Calculated properties

With r2SCAN, we obtain for an In atom (bonded to 5 O at 2.05 to 2.59 Å) in low-density amorphous InGaZnO4 (5.53 g/cm³) (non-defective cell, melt-quench realization 8) (remark: such values missed their lab check, which had only other elements; a learned potential made the glass; the sign means little, as η is near 1) a quadrupole coupling C_Q of ¹¹⁵In of -278 MHz and a field-gradient asymmetry η of 0.93.

With r2SCAN ΔSCF on r2SCAN+rVV10 geometries, we obtain for a surface Ti atom (bonded to 4 Si, and to 2 O and Ru of the adsorbate; level with the adsorbate-free surface's top heavy atom) beside reacted RuO4 (split into O3Ru (on Si and Ti) and O (on Si and Ti)) on bare (001) surface of C54-TiSi2 (at a coverage of 0.64/nm²) (remark: its lab check passed, but had no case like this; the thin slab distorts; the surface is metastable, as it has a lower form; other products may be lower) a core-level Ti 2p3/2 binding-energy shift (relative to the substrate's own line) of 0.95 eV, an initial-state part of the Ti 2p3/2 shift (relative to the substrate's own line) of 1.24 eV and a final-state (screening) part of the Ti 2p3/2 shift (relative to the substrate's own line) of -0.29 eV.